{"formula": "W2ZrSrN6", "sg": "No. 15", "xc": "HSE06 hybrid DFT", "energy of formation [eV/atom]": -0.91}
{"formula": "NiMgF6", "sg": "No. 148", "xc": "r2SCAN+rVV10", "energy of formation [eV/atom]": -2.54}
{"formula": "Ni2Lu2O7", "sg": "No. 12", "xc": "r2SCAN+U", "energy of formation [eV/atom]": -1.92}
{"formula": "Ru3LaSi2", "sg": "No. 191", "xc": "r2SCAN meta-GGA", "energy of formation [eV/atom]": -0.69}